Calculated properties

PBEsol on HSE06 geometries gives interstitial Pt in α-Al2O3 in R-3c (charge -1, spin 1/2, about C1 symmetry) (remark: this charge is never the stable one) a total net spin on aluminum atoms of 0.20 electrons, a total net spin on oxygen atoms of 0.58 electrons and a total net spin on platinum atoms of 0.22 electrons. harmonic transition-state theory on RPBE//rev-vdW-DF2 predicts that the loss of one O atom from adsorbed HCHO to the Mo(110) surface, leaving CH2* and O*, at an iodine precoverage of 6.2 atoms per nm² (1.12 nm² cell) has a 200 °C forward rate constant, log10(k/s⁻¹) of 9.5, a 300 °C forward rate constant, log10(k/s⁻¹) of 10.2, a 400 °C forward rate constant, log10(k/s⁻¹) of 10.7 and a 300 °C reverse rate constant per site at unit coverages, log10(k/s⁻¹) of -6.2. r²SCAN ΔSCF on r²SCAN+rVV10 geometries predicts that a C atom (in CO; bonded to O, and to O of the surface) of reacted dicobalt hexacarbonyl tert-butylacetylene (split into C10H10Co2O4 (on Ir), CO (on Ir and O) and CO2 (with O from the slab, with no bond to the surface)) on Ir(111) with one fcc-bound O atom per four top-layer Ir atoms (2×2 periodicity) (coverage 0.98 per nm²) (remark: not checked against measurements; other products may be lower) has a core-level C 1s binding-energy shift (relative to C bonded to O and Co in gaseous CCTBA, a mean over 6 such atoms, after adding the adsorbate-free surface's work function) of 1.50 eV, an initial-state part of the C 1s shift (relative to C bonded to O and Co in gaseous CCTBA, a mean over 6 such atoms, after adding the adsorbate-free surface's work function) of 1.51 eV and a final-state (screening) part of the C 1s shift (relative to C bonded to O and Co in gaseous CCTBA, a mean over 6 such atoms, after adding the adsorbate-free surface's work function) of -0.01 eV. HISS predicts that In on Si's site near the interface of SiO2 on Si0.75Ge0.25(001) strained to Si (3.5 Å into the Si0.75Ge0.25 from interface 1) (remark: one site in one model; shallow levels aren't counted) has a charge state with minimum formation energy at the Si0.75Ge0.25 VBM of 0.00 e and a stable charge state at the CBM of Si0.75Ge0.25 of -1 e. r2SCAN meta-GGA predicts that lanthanum on the silicon site in dinickel silicide (Ni2Si) in Pnma (rich limits set by the pure elements or spontaneous vacancies, ignoring other compounds) (remark: not checked against measurements) has a heat of solution of bulk lanthanum at the Ni-rich limit of 2.14 eV and a heat of solution of bulk lanthanum at the Si-rich limit of 3.72 eV. TASK on r²SCAN geometries gives Pmc2₁ MgZnO2 with an Si-for-Zn substitution level of 3.12% (6.6×10²⁰ cm⁻³) (ordered alloy, periodic array of neutral dopants, at the undoped r2SCAN lattice, no spin-orbit coupling) (remark: not checked against measurements) a Fermi level relative to the conduction band minimum in the rigid-band model of the undoped host with the same number of electrons of 1.021 eV and a density of states at the Fermi energy for a rigid-band model of the pristine host with equal electron density of 2.3e+21 per eV per cm³. CCSD(T)//ωB97X-D3(BJ) predicts that gaseous CoCl(CO)3 (name: tricarbonylchlorocobalt) (remark: not checked against measurements; a ground state's spin is unsure) has a vertical ionization potential of 8.94 eV and an EA_v of 1.31 eV. DD-PBE0 on r²SCAN geometries gives an Ni atom dissolved interstitially in amorphous GeSe (mean over cells' lowest sites) (remark: not checked against measurements; a learned potential made the glass) an acceptor level (0/-) above Ev of 0.97 eV. harmonic transition-state theory on r²SCAN+rVV10//rev-vdW-DF2 gives the reaction Cu(hfac)(cod)* → Cu(hfac)* + cod* on Al-terminated θ-CuAl2(001) precovered with 15.9 Al per nm² (1.83 nm² cell, cod: 1,5-cyclooctadiene, hfac: hexafluoroacetylacetonate) (remark: the same calculation in rev-vdW-DF2 missed its lab check on clean surfaces' barriers; the surface itself rearranges; the saddle has no imaginary mode on a rigid slab; may be too fast, as any rise to the separated fragments isn't counted) a 200 °C forward rate constant, log10(k/s⁻¹) of 7.0, a 300 °C forward rate constant, log10(k/s⁻¹) of 8.1 and a 400 °C forward rate constant, log10(k/s⁻¹) of 8.8. r²SCAN+rVV10//rev-vdW-DF2 gives RhCl(CO)* → RhCl* + CO* over RhSi(011) in the MnP structure type (b < a < c), Si-terminated, carrying 15.2 Si/nm² (1.58 nm² cell) (remark: this method puts whole depositions too far uphill; an adsorbed state may be short-lived; the surface itself rearranges) a ΔEr (each adsorbed species calculated separately) of 0.49 eV. RPBE ΔSCF on r²SCAN+rVV10 geometries predicts that an F atom (bonded to Sn, and to 2 Cu of the surface) of intact adsorbed SnF4 on bare Cu(111) (coverage 1.14 per nm²) (remark: its lab check passed, but had no case like this; partly dissociated, with a bond stretched by over 18%) has a F 1s BE (vs. EF, one-point calibration to experiment) of 683.57 eV. rev-vdW-DF2 predicts that the band of the antisymmetric La-O stretch of OH bonded to La (one mode per cell) at the reacting site before the step La-O-H* + Hf(NMe2)4 → La-O-Hf(NMe2)3* + HNMe2 (earlier: LaCp3 binds at O-H and loses Cp as CpH, then H2O replaces the grafted group's Cp with OH, releasing CpH (twice)) on α-cristobalite SiO2(101) with 4.9 single silanols per nm² (1.6 nm² cell) (remark: other bonds also changed, which the equation doesn't show) has a d_avg of the bonds involved in the stretching mode of 2.232 Å. LAK on r²SCAN geometries predicts that an O atom (bonded to 2 Ga and 1 Zn; 2.78 Å from the defect) at interstitial H (charge -1; as H on metal; nearest metals Ga at 1.6 Å, Zn at 2.1 Å, Ga at 2.9 Å, Zn at 3.0 Å and Zn at 3.3 Å) in amorphous Ga-Zn oxide (Ga:Zn = 1:1) (remark: such values missed their lab check; a learned potential made the glass; usually not the lowest form at this charge) has an electric quadrupole coupling constant C_Q of the O-17 nucleus of 5.62 MHz. LAK on r²SCAN geometries predicts that an O atom (bonded to 4 Zn at 1.93 to 1.95 Å) in amorphous indium gallium zinc oxide with an atomic ratio of In:Ga:Zn = 1:3:6 (defect-free, quenched sample 6) (remark: such values missed their lab check; a learned potential made the glass) has an electric quadrupole coupling constant C_Q of the O-17 nucleus of -1.24 MHz. rev-vdW-DF2 gives a single Au adatom on bare rutile TiO2(110) (remark: the same calculation in r2SCAN+rVV10 missed its lab check on barriers; depends on the slab's thickness) a lowest-barrier direction's hop activation energy of 0.190 eV. optB88-vdW//rev-vdW-DF2 gives the reaction Ru(acac)2(CO)2* + H* → Ru(acac)(CO)2* + Hacac* on Ru(10-15) (Hacac: acetylacetone (enol), acac: acetylacetonate) (remark: this method puts whole depositions too far uphill) a ΔEr (each adsorbed species calculated separately) of -1.89 eV. HSE06 on r²SCAN geometries gives Ge:Pb (Fd-3m, [Pb] = 3.4×10²⁰ cm⁻³, 0.781% of Ge sites) (periodic array of neutral dopants, at the undoped r2SCAN lattice, no spin-orbit coupling, conduction band edge taken at L) (remark: not checked against measurements) a shift of the valence band maximum on doping, referenced to the host atomic cores of 0.024 eV, a VBM spectral weight of 98 %, a projection of the VBM state onto Pb of 1.6 %, a shift of the conduction band minimum on doping, referenced to the host atomic cores of 0.002 eV, a Bloch character retained by the conduction band edge of 99 % and a Pb character of the CBM of 0.7 %. HSE06-D3//r²SCAN+rVV10 gives adsorbed N2 on Si(111):Cl with every surface Si site bearing one Cl (coverage 0.87 per nm², intact) (remark: not checked against measurements) an adsorbate binding energy Eb (more negative = stronger binding) of -0.10 eV. RPBE//rev-vdW-DF2 predicts that the reaction Al(CH3)2Cl* → Al(CH3)Cl* + CH3* on Al/Ni-terminated NiAl(110) precovered with 3.2 PF3 per nm² (0.94 nm² cell) has a transition-state energy relative to the gas-phase reactant of 1.25 eV and a transition-state energy relative to that on the clean surface, both referenced to the gas phase of 1.19 eV. r²SCAN+rVV10 gives the etch step *Ga + *AsH2 + HF(g) → *Ga-F + AsH3(g) (HF turning AsH2 into AsH3, with its F going to Ga; once the site has reacted with 2 HF) on (110) face of In0.5Ga0.5As with no preadsorbed species (1.46 nm² cell) (remark: not checked against measurements; the alloy is an ordered stand-in) an adsorption energy ΔE_ads of the unreacted species (more negative = more strongly bound) of -0.55 eV, a reaction energy from separated reactants to separated products of 0.68 eV and a ΔE_rxn from isolated reactants to adsorbed products (before desorption) of -0.21 eV. HSE06 hybrid DFT predicts that Pd on C's site in C in Fd-3m (net spin 1 μB at charge +1 and 2 μB at charge 0) (remark: the spin is unsure; such values missed their lab check) has a Franck–Condon energy EFC in final charge state +1, from the ground-state geometry of initial charge state 0 of 0.25 eV, a Huang–Rhys S of the final charge state +1 after a vertical transition at the geometry of charge state 0 of 7.6, an effective phonon energy ħΩ in charge state +1, along the +1/0 configuration coordinate of 33 meV, a Franck–Condon energy EFC in final charge state 0, from the ground-state geometry of initial charge state +1 of 0.23 eV, a Huang–Rhys S of the final charge state 0 after a vertical transition at the geometry of charge state +1 of 7.0 and an effective phonon energy ħΩ in charge state 0, along the +1/0 configuration coordinate of 32 meV. optB88-vdW//rev-vdW-DF2 gives SiF2I* → SiF2* + I* on Si/Ti-terminated Ti5Si3(0001) (remark: not checked against measurements; the program warned about an electronic state) a ΔEr (each adsorbed species calculated separately) of -1.35 eV. rev-vdW-DF2 gives CH3CHCHC* on Rh(100) (remark: this method missed its lab check) an energy of formation from CH4(g) and H2(g) of 2.71 eV. rev-vdW-DF2 gives the band of the wag of NH2 bonded to Hf and Si (mixed with the skeletal bend at Si bonded to four N; the lower in wavenumber of 2 such; one mode per cell) at the reacting site after the step N-HfCl(NH2)2* + NH3 → N-Hf(NH2)3* + HCl (earlier: HfCl4 binds at N-H and loses Cl as HCl, then NH3 replaces the grafted group's Cl with NH2, releasing HCl (twice)) on β-phase Si3N4 (0001) surface with areal densities of 6.0 NH2/nm² and 6.0 NH/nm² (1.5 nm² cell) (remark: not checked against measurements; the product may have lower forms; less sure, as it couples to atoms that were held) an IR band intensity per simulation cell (electric field along the surface normal) of 5.2 km/mol. rev-vdW-DF2 gives an ordered monolayer of the phosphonic acid C12H27O3P (R-PO(OH)2 → RPO3H* + H*, R = dodecyl, H* on a surface anion) on bare β-Ga2O3(010) (1.46 molecules per nm², 1 per cell) (remark: this kind of calculation missed its lab check; such tilts were far too large; protons moved, so the layer isn't quite the equation's product) a tail tilt angle θ from the surface normal of 78 degrees. LAK with a full core hole on r²SCAN geometries gives an O atom (neighbours Ga at 1.92 Å (which has 4 O), Zn at 2.16 Å (4 O), In at 2.16 Å (6 O), In at 2.23 Å (5 O); 1.53 Å from the defect) at an O vacancy (charge +2; the missing O was bonded to 1 In and 2 Ga; nearest metals Ga at 2.0 Å, In at 2.1 Å, In at 2.8 Å, Ga at 3.0 Å and Ga at 3.1 Å) in a-InGaZnO4 (cooling rate 270 K/ps) (1 eV broadening, energy scale calibrated to ZnO's measured peak) (remark: not checked against measurements; a learned potential made the glass) an O K-edge XANES peak height (absolute cross section, peak 1 of 2) of 1.20 Mb and an absolute height of the 2nd of 2 peaks in the oxygen K-edge absorption spectrum of 0.87 Mb. TASK predicts that N on Si's site with added H near the interface of nitrided SiO2 on Si(001) (7.6 Å into the Si from interface 1) (remark: one site in one model; one charge is only metastable; the passivant doesn't stay bonded at the defect; the same calculation in HSE06 missed its lab check) has a (+1/0) charge transition level above the Si VBM of -0.81 eV. harmonic transition-state theory on r²SCAN+rVV10//rev-vdW-DF2 predicts that the reaction Ni(iPr-amd)2* → Ni(iPr-amd)* + iPr-amd* on Ni/Si-terminated NiSi(010) (axes b < a < c) (iPr-amd: N,N'-diisopropylacetamidinate) (remark: the same calculation in rev-vdW-DF2 missed its lab check on barriers; the surface itself rearranges) has a 200 °C forward rate constant, log10(k/s⁻¹) of 8.5, a 300 °C forward rate constant, log10(k/s⁻¹) of 9.0 and a 400 °C forward rate constant, log10(k/s⁻¹) of 9.4. optB88-vdW//rev-vdW-DF2 predicts that the reaction RuCl2(CO)3* → RuCl2(CO)2* + CO* on Ru/Si-terminated CsCl-type RuSi(110) precovered with 14.4 Si per nm² (0.97 nm² cell) (remark: the same calculation in rev-vdW-DF2 missed its lab check on clean surfaces' barriers; the surface itself rearranges; the barrier may be too high, as the path starts above the reactants' lowest state; only an estimate, as no saddle converged) has a reaction barrier measured from the adsorbed reactant of 1.01 eV. DFT (PBEsol) predicts that polar orthorhombic (Pca21) HfO2 with Mg on 3.12% of the cation sites and Mo on 3.12% of the cation sites (stress-free, one quasi-random Hf30MgMoO64 cell, uniform polarization reversal with oxygen crossing the cation planes, through Pbcm) (remark: the same calculation in r2SCAN+rVV10 missed its lab check; real films switch at far lower fields) has an Ec,int from the path's maximum slope, forward direction of 18.5 MV/cm and an intrinsic switching field from the maximum slope of the energy path, backward of 18.8 MV/cm. transition-state theory with Eckart tunneling on PW6B95-D3(BJ)//ωB97X-D3(BJ) predicts that the gas-phase oxygen transfer Cu(acac) + N2O → CuO(acac) + N2 (acac: acetylacetonate) (remark: the same calculation in ωB97M-V missed its lab check on rates; needs a change of spin, so may be far slower; a path in another spin may be far faster; a far lower saddle may exist) has a log10 of the high-pressure rate constant k∞ (cm³ molecule⁻¹ s⁻¹) on the triplet potential energy surface at T = 100 °C of -30.4, a log10 of the high-pressure rate constant k∞ (cm³ molecule⁻¹ s⁻¹) on the triplet potential energy surface at T = 200 °C of -26.8, a log10 of the high-pressure rate constant k∞ (cm³ molecule⁻¹ s⁻¹) on the triplet potential energy surface at T = 300 °C of -24.4 and a log10 of the high-pressure rate constant k∞ (cm³ molecule⁻¹ s⁻¹) on the triplet potential energy surface at T = 400 °C of -22.7. r2SCAN meta-GGA predicts that V_Si near the fully strained Si0.75Ge0.25/Si(001) heterointerface (3.4 Å into the Si0.75Ge0.25 from interface 1) (remark: one site in one model; a nearby site is lower; a lower state of another sort isn't counted; the same calculation in HSE06 missed its lab check) has a (0/-2) charge transition level above the VBM of Si0.75Ge0.25 of 0.17 eV.